First-principles data

Crystal, Symmetry, Case, Theory, Remark, Result
low-density amorphous InGaZnO₄ (4.75 g/cm³), -, "Zn atom (bonded to 4 O; 3.11 Å from the defect) at an O vacancy holding one H (charge -1; as H on metal; the missing O was bonded to 2 In and 1 Ga; nearest metals Ga at 1.9 Å, In at 2.0 Å, In at 3.1 Å, Zn at 3.1 Å and In at 3.8 Å)", HSE06 on r2SCAN geometries, "such values missed their lab check; a learned potential made the glass; it may ionize in a larger cell; metals trap two of the electrons, and in HSE06 such forms are almost never as stable as charge +1; the sign means little, as η is near 1", ⁶⁷Zn quadrupole coupling C_Q (eQV_zz/h) 22.7 MHz
reaction Mo(PhEt)2* → Mo(cyclo[C(CHCH3)CHCHCHCHCH])(PhEt)* + H* on Mo(321), -, PhEt: ethylbenzene, harmonic transition-state theory on optB88-vdW//rev-vdW-DF2, the same calculation in rev-vdW-DF2 missed its lab check on barriers, log10 k_fwd (s⁻¹) at 200 °C 8.4; log10 k_fwd (s⁻¹) at 300 °C 9.1; log10 k_fwd (s⁻¹) at 400 °C 9.6; common logarithm of the reaction probability per molecule striking the surface from the gas at 300 °C 0.0
alpha-quartz SiO₂, P3₂21, "defect pair of an O interstitial and substitutional Hf on the Si site, charge -1, spin 1/2, about C1 symmetry, nucleus: O with 2 Si at 1.59 to 1.61 Å, 2.61 Å from the atom with the most spin", HSE06, -, smallest-magnitude principal value of the ¹⁷O hyperfine tensor -8.81 MHz; principal component of A(¹⁷O) with the second-largest magnitude -8.86 MHz; ¹⁷O A-tensor eigenvalue of largest magnitude -17.3 MHz; A_iso^core(¹⁷O) 1.88 MHz
Ru, P6₃/mmc, "Ti_Ru-C_i pair, 96-site supercell, pair separation 2.07 Å, 4 common host neighbors, C coordinated by 5 Ru", r2SCAN, -, change in relaxation volume upon pair formation -0.6 Å³; maximum host-atom displacement 0.12 Å; Bader charge on Ti 1.46 e; shortest titanium-ruthenium distance 2.55 Å; distance of the titanium atom from its nominal lattice position 0.14 Å; Bader charge on C -0.96 e
"hydroxylated monoclinic HfO2(-111), with 2.3 terminal OH and 2.3 bridging OH per nm²", -, "band of the bend of OH bonded to two Hf (mixed with the Hf-O stretch of OH bonded to two Hf; the 3rd highest in wavenumber of 3 such; one mode per cell) at the reacting site before the step O-HfCl3* + H2O → O-HfCl2(OH)* + HCl (earlier: HfCl4 binds at O-H and loses Cl as HCl), 1.3 nm² cell", PBEsol, not checked against measurements, IR intensity per cell with the field normal to the surface 29 km/mol
regular As-As bond with added 2 H near the interface of Al2O3 on As-terminated In0.5Ga0.5As(001), -, "at a depth of 1.2 Å in In₀.₅Ga₀.₅As, measured from interface 1 between its upper As-terminated (001) face and Al₂O₃", r2SCAN, one site in one model; includes a wider rearrangement of the stack; the same calculation in HSE06 missed its lab check, (+2/0) charge transition level above the VBM of In₀.₅Ga₀.₅As 0.15 eV
"tricarbonyl(2,3-dimethylbutadiene)ruthenium adsorbed on β-Si3N4(0001) with 6.0 F and 6.0 NH per nm²", -, "undissociated, 0.67 molecules/nm²", r2SCAN+rVV10, not checked against measurements, "electronic adsorption energy ΔE_ads, exothermic negative -0.64 eV"
gas-phase abstraction Mo(PhEt)2 + H → Mo(cyclo[C(CH2CH2)CHCHCHCHCH])(PhEt) + H2, -, PhEt: ethylbenzene, ωB97X-D3(BJ), -, r(C–H) of the reacting bond in the first reactant 1.10 Å; Mayer bond order of the reacting C-H bond in the first reactant 0.97; first reactant's Hirshfeld charge on molybdenum 0.24 e; Hirshfeld charge of the reaction-site C atom in the first reactant -0.12 e
"Mo/o-Hf₀.₅Zr₀.₅O₂/Mo stack in short circuit ((001)-oriented Pca2_1 film, (110)-oriented metal)", -, "8 cation planes thick, ordered alloy, bcc Mo strained to fit the film, abrupt single-domain model, polarization counted from cubic fluorite, with 1/2 O removed and 1/2 F added for each outermost cation at its top interface, at the bottom electrode", r2SCAN+rVV10, this method missed its lab check; includes any change in the interface's bonding, "change in electron Schottky barrier height on polarization reversal (P away from minus toward the electrode) 0.23 eV; Φn(P away from electrode) − Φn(P toward electrode), scaled to a thick film 0.23 eV; effective screening length of the metal–ferroelectric interface 0.018 Å"
beta-Ga2O3, C2/m, "C on O's site, on the O site with 3 Ga neighbours at a mean 1.91 Å, net spin 1 μB at charge +3 and 0 μB at charge +2, in a metastable form at charge +3", DD-r2SCAN, it has rearranged away from the named sites; one charge is never the lowest (negative U); such values missed their lab check, photoluminescence linewidth at 0 K for recombination of a conduction-band electron with the defect in charge state +3 0.61 eV
H-terminated Si(111) with one H per top-layer Si atom, -, "etch step (*Si)3SiH + HF(g) → (*Si)2SiHF + *SiH (HF breaking the Si-Si back bond), 1.15 nm^2 surface supercell", HSE06-D3(BJ)//r2SCAN+rVV10, not checked against measurements, reactant adsorption energy before reaction (negative means binding) -0.13 eV; reaction energy relative to the separated reactants -0.13 eV
the gas-phase dissociation CrO2Cl2 → CrOCl2 + O, -, -, ωB97M-V//ωB97X-D3(BJ), "not checked against measurements; unsure, as CCSD(T) disagrees; the double hybrid and the other functionals disagree", energy required to break the bond at T = 0 K 3.36 eV
an O vacancy near the interface of SiO2 on Si3N4, -, "4.1 Å into the amorphous SiO2 from interface 2, at a site bonded to 2 Si", HISS, one site in one model; shallow levels aren't counted; includes a wider rearrangement of the stack, stable charge state at the VBM of amorphous Si₃N₄ 2 e; q at EF = E_CBM of amorphous Si₃N₄ -2 e